Simulation summary

formula & system & functional & remark & reaction energy to the fully separated products, referenced to the separated reactants [eV] \\
\hline
(001)-oriented monoclinic HfO2 with an aminated surface of 3.8 NH2 bridges and 3.8 OH bridges per nm² & reaction O-H* + HfCl4 → O-HfCl3* + HCl at a full inhibitor layer of butanethiol (bound by BuSH + NH2* → C4H9S* + NH3; 3.8 per nm²), less one molecule per cell,, 1.06 nm² supercell & rev-vdW-DF2//r2SCAN+rVV10 & not checked against measurements; the slab has a lower form & -0.10 \\